Calculations on a sheet of NbMoS4 (-1% biaxial strain in its plane) with PET-OMat-S (machine-learned potential) yield a ΔE vs. the undeformed cell of 2.476 meV/atom and an average in-plane stress σ$_{2D}$ (+ tensile, − compressive) of -1.270 N/m.
With PBE, we obtain for BaPbTi2O6 (space group I4mm) (+2% biaxial strain in the (110) plane) a ΔE vs. the undeformed cell of 2.958 meV/atom and a mean in-plane stress (negative in compression) of 1.863 GPa.
Calculations on BaCaHf$_{2}$O$_{6}$ (space group Pm, #6) (+0.75% axial strain in the [010] direction) with PET-MAD-S 1.6 (machine-learned potential) yield a ΔE vs. the undeformed cell of 0.519 meV/atom and a uniaxial stress (+ tensile, − compressive) of 1.633 GPa.
Calculations on ordered Si$_{0.5}$Ge$_{0.25}$Sn$_{0.25}$ (space group P3m1, #156) (under biaxial strain of -3% in the (0001) plane) with PET-OMat-S (machine-learned potential) yield a ΔE vs. the undeformed cell of 2.515 meV/atom and a mean in-plane stress (negative in compression) of -0.759 GPa.
With MACE-MPA-0 (machine-learned potential), we obtain for Sc$_{2}$InGaO$_{6}$ (space group R3, #146) ([0001], [11$\bar{2}$0] shear strain component = +3%) a ΔE vs. the undeformed cell of 2.289 meV/atom and a shear stress σ$_{s}$ of 2.078 GPa.
With PBE, we obtain for KRbAl$_{2}$Ge$_{2}$O$_{8}$ (space group P3, #143) (under biaxial strain of +3% in the (0001) plane) a ΔE vs. the undeformed cell of 8.768 meV/atom and a mean in-plane stress (negative in compression) of 2.904 GPa.
With SevenNet-0 (machine-learned potential), we obtain for ordered Ta$_{0.5}$Nb$_{0.5}$P (space group Pc, #7) (under biaxial strain of +1.5% in the (001) plane) a ΔE vs. the undeformed cell of 7.035 meV/atom and a mean in-plane stress (negative in compression) of 4.597 GPa.
With PET-OMat-S (machine-learned potential), we obtain for ordered In$_{0.5}$Ga$_{0.5}$Te (space group I222, #23) (-1% axial strain in the [100] direction) a ΔE vs. the undeformed cell of 0.396 meV/atom and a uniaxial stress (+ tensile, − compressive) of -0.413 GPa.
With GFN1-xTB (tight binding), we obtain for 8H-SiC (space group P6$_{3}$mc, #186) (under biaxial strain of +2% in the (0001) plane) a ΔE vs. the undeformed cell of 13.35 meV/atom and a mean in-plane stress (negative in compression) of 9.180 GPa.
With PET-MAD-S 1.6 (machine-learned potential), we obtain for columbite TiO$_{2}$ (under biaxial strain of +2% in the (100) plane) a ΔE vs. the undeformed cell of 6.956 meV/atom and a mean in-plane stress (negative in compression) of 5.547 GPa.
With MACE-MPA-0 (machine-learned potential), we obtain for LaYO$_{3}$ (space group P$\bar{3}$m1, #164) (under biaxial strain of +2.4% in the (0001) plane) a ΔE vs. the undeformed cell of 11.59 meV/atom and a mean in-plane stress (negative in compression) of 4.881 GPa.
With GFN1-xTB (tight binding), we obtain for zinc-blende GaP (space group F-43m) (-3% biaxial strain in the (001) plane) a ΔE vs. the undeformed cell of 14.52 meV/atom and a mean in-plane stress (negative in compression) of -3.583 GPa.
With PET-MAD-S 1.6 (machine-learned potential), we obtain for CdSiAs2 (space group R3m) (-1.2% biaxial strain in the (0001) plane) a ΔE vs. the undeformed cell of 2.196 meV/atom and a mean in-plane stress (negative in compression) of -1.225 GPa.
With SevenNet-0 (machine-learned potential), we obtain for KLiNb$_{2}$Se$_{4}$ (space group P$\bar{3}$m1, #164) (+1% axial strain in the [11$\bar{2}$0] direction) a ΔE vs. the undeformed cell of 0.510 meV/atom and a uniaxial stress (+ tensile, − compressive) of 0.786 GPa.
With PET-OMAD-S (machine-learned potential), we obtain for CsCl-type NiAl ([110], [001] shear strain component = +1.5%) a ΔE vs. the undeformed cell of 0.944 meV/atom and a shear stress σ$_{s}$ of 1.709 GPa.
With PBEsol, we obtain for NaNbO$_{3}$ (space group R3m, #160) (ε = +1.6% along [0001], all other strain components zero) a ΔE vs. the undeformed cell of 1.907 meV/atom and a uniaxial stress (+ tensile, − compressive) of 3.317 GPa.
Calculations on Ga$_{6}$P$_{5}$As (space group P3m1, #156) (under biaxial strain of +2% in the (0001) plane) with PET-OMAD-S (machine-learned potential) yield a ΔE vs. the undeformed cell of 8.785 meV/atom and a mean in-plane stress (negative in compression) of 3.335 GPa.
With PBEsol, we obtain for monoclinic LiBO$_{2}$ (ε = -2.25% along [001], all other strain components zero) a ΔE vs. the undeformed cell of 1.349 meV/atom and a uniaxial stress (+ tensile, − compressive) of -1.483 GPa.
With PBE, we obtain for Li$_{2}$TaAsO$_{6}$ (space group R3, #146) (under biaxial strain of -1.2% in the (0001) plane) a ΔE vs. the undeformed cell of 2.451 meV/atom and a mean in-plane stress (negative in compression) of -3.396 GPa.
Calculations on TlGaPAs (space group Pmm2, #25) (under biaxial strain of -1.5% in the (001) plane) with MACE-MPA-0 (machine-learned potential) yield a ΔE vs. the undeformed cell of 2.219 meV/atom and a mean in-plane stress (negative in compression) of -0.954 GPa.
Calculations on AlN ((11$\bar{2}$0) plane strained biaxially by -4.5%, remaining dimensions unchanged) with rSCAN yield a ΔE vs. the undeformed cell of 71.02 meV/atom and a mean in-plane stress (negative in compression) of -26.15 GPa.
With PET-MAD-S 1.6+D3(BJ) (machine-learned potential), we obtain for ordered Ba$_{0.5}$Sr$_{0.5}$HfO$_{3}$ (space group P4/mmm) (-3% biaxial strain in the (001) plane) a ΔE vs. the undeformed cell of 35.48 meV/atom and a mean in-plane stress (negative in compression) of -14.26 GPa.
With PBEsol, we obtain for Ga$_{2}$NAs (space group P3m1, #156) (under biaxial strain of -1.2% in the (0001) plane) a ΔE vs. the undeformed cell of 3.051 meV/atom and a mean in-plane stress (negative in compression) of -2.447 GPa.
With GFN1-xTB (tight binding), we obtain for ordered AlP$_{0.5}$As$_{0.5}$ (space group P3m1, #156) ([1$\bar{1}$00], [0001] shear strain component = +1.2%) a ΔE vs. the undeformed cell of 0.257 meV/atom and a shear stress σ$_{s}$ of 0.318 GPa.
Calculations on Cd4Se3Te (space group P3m1) (-2.4% biaxial strain in the (0001) plane) with bond-order (force field) yield a ΔE vs. the undeformed cell of 9.086 meV/atom and a mean in-plane stress (negative in compression) of -2.180 GPa.
Calculations on cubic SrTiO3 (space group Pm-3m) (+1% biaxial strain in the (001) plane, other dimensions held) with SevenNet-l3i5+D3(BJ) (machine-learned potential) yield a ΔE vs. the undeformed cell of 3.052 meV/atom and a mean in-plane stress (negative in compression) of 3.959 GPa.
With SevenNet-0 (machine-learned potential), we obtain for InSc$_{2}$N$_{3}$ (space group P$\bar{3}$m1, #164) (under biaxial strain of +1.6% in the (0001) plane) a ΔE vs. the undeformed cell of 6.606 meV/atom and a mean in-plane stress (negative in compression) of 5.498 GPa.
With SevenNet-0 (machine-learned potential), we obtain for α-cristobalite GeO$_{2}$ (space group P4$_{1}$2$_{1}$2, #92) (+0.5% axial strain in the [110] direction) a ΔE vs. the undeformed cell of 0.037 meV/atom and a uniaxial stress (+ tensile, − compressive) of 0.146 GPa.
With PET-MAD-S 1.6 (machine-learned potential), we obtain for Ba$_{2}$ZrTiO$_{6}$ (space group P4/mmm, #123) (under biaxial strain of +2% in the (110) plane) a ΔE vs. the undeformed cell of 10.98 meV/atom and a mean in-plane stress (negative in compression) of 6.140 GPa.
With MACE-MPA-0 (machine-learned potential), we obtain for Na$_{5}$NiSO$_{2}$ (space group P4/mmm, #123) (under biaxial strain of +2% in the (100) plane) a ΔE vs. the undeformed cell of 3.701 meV/atom and a mean in-plane stress (negative in compression) of 1.437 GPa.
With EAM (force field), we obtain for μ-Mo$_{6}$Co$_{7}$ ((0001) plane strained biaxially by +1.6%, remaining dimensions unchanged) a ΔE vs. the undeformed cell of 9.815 meV/atom and a mean in-plane stress (negative in compression) of 7.053 GPa.
With PET-OMAD-S (machine-learned potential), we obtain for Pb$_{7}$Bi$_{4}$Se$_{13}$ (space group C2/m, #12) (+0.5% axial strain in the [100] direction) a ΔE vs. the undeformed cell of 0.075 meV/atom and a uniaxial stress (+ tensile, − compressive) of 0.167 GPa.